Simulation summary

| compound | space group | functional | result | observed |
|---|---|---|---|---|
| Hf<sub>2</sub>TaC<sub>2</sub>N | P4/nmm | r2SCAN | formation energy -1.25 eV per atom | - |
| SnSF<sub>2</sub> | I-4 | r²SCAN+rVV10 | volume 17.7 Å3/atom | - |
| MgB<sub>2</sub>O<sub>4</sub> | C2/c | r2SCAN | magnetization M 0.00 μ_B/atom | - |
| MnAlZrO5 | Cmc21 | r²SCAN+U | computed smallest direct gap 1.51 eV | - |
| (0001) CsKLiSb surface | P-3m1 | r2SCAN | IP 1.33 eV | - |
| Ca2RhSi | P21/m | r2SCAN | formation energy -0.58 eV per atom | - |
| ZrSi<sub>2</sub>O<sub>6</sub> | C2/c | r2SCAN | formation energy -3.23 eV per atom | - |
| AgCu<sub>2</sub>SbO<sub>4</sub> | C2/c | r²SCAN+rVV10 | volume 13.5 Å3/atom | - |
| CoNi<sub>2</sub>Zn<sub>2</sub>P<sub>2</sub>S<sub>2</sub> | Amm2 | r²SCAN+rVV10 | formation energy -0.56 eV per atom | - |
| CoPSe | Pmn2<sub>1</sub> | the RPA on formation and cohesion (on r²SCAN's orbitals) | RPA atomization energy per atom 3.79 eV per atom | - |
| Bi2Mg9Te6 | I213 | r²SCAN+rVV10 | K<sub>0</sub> 26 GPa | - |
| Cs<sub>2</sub>Se | Fm-3m | diffusion Monte Carlo on cohesion (with LDA's fixed nodes) | cohesive energy E<sub>coh</sub> from diffusion quantum Monte Carlo 2.73 eV per atom | Cs2Se (phase not stated): cohesive energy = 2.85 eV per atom (heats of formation) |
| Fe<sub>2</sub>GeO<sub>5</sub> | P2<sub>1</sub>/c | r2SCAN | computed smallest direct gap 1.44 eV | - |
| MnCrSiO<sub>4</sub> | P2<sub>1</sub>/c | r²SCAN+U | volume 11.6 Å3/atom | - |
| ScBe<sub>4</sub>C<sub>2</sub>N | P2<sub>1</sub>/m | HSE06 | computed band gap E<sub>g</sub> 0.98 eV | - |
| NiVF<sub>4</sub> | P2/c | r²SCAN+U | ρ 4.44 g/cm3; formation energy ΔE<sub>cp</sub> relative to the most competing phases 59 meV atom⁻¹ | - |